Calculated properties

| crystal | case | theory | remark | length of the new N-H bond in the product (shorter of two) [Å] | length of the new N-H bond in the product (longer of two) [Å] |
|---|---|---|---|---|---|
| amorphous Ta2O5 with 4.7 OH per nm² | reaction Hf(NMe2)4 → HfC8H24N4(H2)* (in which the surface's O-H bond parts, with what it took from the surface in brackets; Hf(NMe2)4 = tetrakis(dimethylamido)hafnium), 1.27 nm² cell | r²SCAN+rVV10 | one patch of a glass that a learned potential made; the slab has a lower form | 1.03 | 1.05 |